Compound & Symmetry & Case & Method & Remark & Result \\
\hline
Cd2Hg2S3Se & Pm & Cl substituting for Se, 1 in 4 & vdW-DF2 & - & substitution energy -0.85 eV \\
BaAg$_{2}$(11$\bar{2}$0) slab & P6/mmm, No. 191 & 14.4-Å-thick slab & optB88-vdW & - & work function 3.21 eV \\
Hf$_{2}$N$_{2}$O & P2$_{1}$/m, No. 11 & substitutional As impurity at the N site (AsN) (4-fold site), 1 out of 16 & r2SCAN+rVV10 & - & calculated widest gap near the Fermi level 1.528 eV; calculated gap between filled and empty levels 1.528 eV \\
Hf$_{4}$FePt(101) slab & P4/mcc, No. 124 & 6.3-Å-thick slab & r²SCAN & - & work function 3.88 eV \\
kotulskite (PdTe) & P6$_{3}$/mmc, No. 194 & substitutional Ir impurity at the Pd site (IrPd), 1 out of 16 & r²SCAN & - & density of states within about 0.4 eV of the Fermi level 0.503 states/eV per atom \\
VOF$_{2}$ & Imm2, No. 44 & 2D form, 1 layer thick & LDA+U & - & net moment 0.25 μB per atom \\
EuCdPb(11$\bar{2}$0) slab & P6$_{3}$mc, No. 186 & 10.0-Å-thick slab & PBEsol & - & work function 3.67 eV \\
YSc$_{7}$ & Fm$\bar{3}$m, No. 225 & neutral vacancy on the Y sublattice (VY), 32-atom host supercell & HSE06 & - & density of states within about 0.4 eV of the Fermi level 1.479 states/eV per atom \\
Sc$_{12}$TiAl$_{3}$ & P4/mmm, No. 123 & substitutional La impurity at the Sc site (LaSc) (site 1 of 5), 1 out of 24 & HSE06 & - & substitution energy 0.34 eV \\
AlP & P42/mnm & (001) surface, 3.9 Å film & PBEsol+D3(BJ) & doubtful: it includes the strain energy of another functional's geometry & surface energy 1.07 J/m² \\
Al$_{2}$Te$_{2}$ClI & P1, No. 1 & - & EV93 & - & hole mass (harmonic mean over directions) 0.771 m_e \\
Bi$_{2}$Sb$_{2}$S$_{3}$Se$_{3}$ & Pmc2$_{1}$, No. 26 & 2D form, 1 layer thick & HISS & - & calculated smallest direct gap 1.804 eV; hole mass (harmonic mean over directions) 0.984 m_e \\
AgInSiSe4 & I-4 & - & r2SCAN+rVV10 & doubtful: it includes the strain energy of another functional's geometry & energy of formation -0.52 eV per atom \\
Zr4CN3 & P-1 & neutral C-on-N antisite (site 3 of 3), 32-atom cell, from the pure elements & BEEF-vdW & doubtful: it includes the strain energy of another functional's geometry & defect formation energy 1.29 eV \\
Nb$_{4}$GeSe$_{8}$ & P$\bar{1}$, No. 2 & - & r2SCAN+rVV10 & - & lattice constant a 3.491 Å; lattice constant b 6.029 Å; lattice constant c 13.80 Å \\
monoclinic Cu2SiS3 & Cc & V substituting for Si, 1 in 6 & LDA & doubtful: it includes the strain energy of another functional's geometry & substitution energy -0.12 eV \\
Sb$_{2}$S$_{2}$Te & R$\bar{3}$m, No. 166 & 2D form, 2-layer slab & PET-OMat-S+D3(BJ) (machine-learned potential) & - & cleavage energy 0.32 J/m² \\
GdBiO$_{3}$ & Cm, No. 8 & - & r²SCAN & - & energy of formation -2.46 eV per atom \\
Al2InGa3As2Sb4 & C2 & - & r²SCAN & doubtful: the cell and its end members may not have kept one structure & energy of mixing from In3Ga3As2Sb4 and Al3Ga3As2Sb4 in the C222 structure 6.770 meV/atom \\
GaB2As3 & Cm & - & r²SCAN & - & lattice constant a 6.245 Å; lattice constant b 10.75 Å; lattice constant c 3.561 Å; density 5.346 g/cm³; mean distance to the nearest neighbour 2.137 Å; mean distance from Ga to its 4 nearest neighbours 2.395 Å \\
Zr$_{2}$TiS$_{6}$ & C2/m, No. 12 & 2D form, 1 layer thick & LDA & - & ionization potential 6.39 eV \\
HfZrAg & P4/nmm, No. 129 & substitutional Au impurity at the Ag site (AuAg), 1 out of 8 & vdW-DF-cx & doubtful: it includes the strain energy of another functional's geometry & substitution energy -0.67 eV \\
MgZrPd$_{2}$ & P4/mmm, No. 123 & neutral Pd-on-Mg antisite defect (PdMg), 32-atom host supercell & PBEsol & - & density of states within about 0.4 eV of the Fermi level 0.732 states/eV per atom \\
Hf$_{5}$N$_{4}$(100) slab & I4/m, No. 87 & 7.1-Å-thick slab & r²SCAN & - & calculated band gap 0.00 eV \\
oP10-FeB$_{4}$ & - & - & LDA & - & density of states within about 0.2 eV of the Fermi level 0.368 states/eV per atom \\
VO2 & I4/m & (100) surface, 5.0 Å film & r²SCAN & - & mean distance to the nearest neighbour 1.819 Å; distance between the film's outermost nuclei 4.195 Å; shortest distance between two atoms 1.778 Å \\
Sc$_{6}$Se$_{2}$S$_{3}$ & C2/m, No. 12 & - & LDA & doubtful: it includes the strain energy of another functional's geometry & energy of formation -1.85 eV per atom \\
La$_{2}$Rh$_{2}$Pd(100) slab & P4/mbm, No. 127 & 11.0-Å-thick slab & r2SCAN+SOC & doubtful: it includes the strain energy of another functional's geometry & surface energy 1.08 J/m² \\
BaMnCO$_{3}$F$_{2}$ & P6$_{3}$/m, No. 176 & - & PBEsol & - & largest spin moment on one atom 4.197 μB \\
Nb$_{2}$VGa$_{3}$F$_{18}$ & P$\bar{1}$, No. 2 & - & r²SCAN & doubtful: it includes the strain energy of another functional's geometry & energy of formation -2.85 eV per atom \\
L10 PdCd & - & - & PBEsol & - & density of states within about 0.2 eV of the Fermi level 0.243 states/eV per atom; mean Fermi velocity 11.14 10⁵ m/s \\
Ca$_{2}$Zn$_{3}$ & Immm, No. 71 & substitutional Al impurity at the Zn site (AlZn) (site 1 of 2), dopant: Al, 8.33% & r²SCAN & - & density of states within about 0.4 eV of the Fermi level 0.479 states/eV per atom \\